First-principles data

Hf2Ta4Os2Rh5Sb5Te2 (C2) by r2SCAN meta-GGA -> calculated smallest valence-to-conduction band separation at the same k-point 1.15 eV
YFe5As (P4/nmm) by r2SCAN meta-GGA -> incompressibility 118 GPa
ScHf2Ti6N11 (C2/m) by DFT (PBEsol) -> formation enthalpy -1.7 eV/atom
K5NbO5 (C2/c) by r2SCAN meta-GGA -> density 3.01 g/cm^3, ΔE vs. competing phases -19 meV atom⁻¹, E$_{coh}$ 4.33 eV/atom
cubic HgF$_{2}$ by r2SCAN+rVV10 -> density 9.42 g/cm^3, E$_{coh}$ 2.49 eV/atom [measured: cohesive energy 2.25 eV per atom (heats of formation)]
ScRh3Au2 (P-3m1) by r2SCAN meta-GGA -> modulus of rigidity (G) 54 GPa, Young's modulus E 147 GPa
Ta2CP (P63/mmc) by r2SCAN meta-GGA -> calculated bandgap 0.0 eV
KRhSb (P4/nmm, No. 129) by r2SCAN meta-GGA (remark: the magnetic order is undecided) -> maximum on-site magnetic moment 0.02 μB, magnetisation μ$_{0M}$ 0.02 T, magnitude of the spin polarisation of the Fermi-level density of states 25 %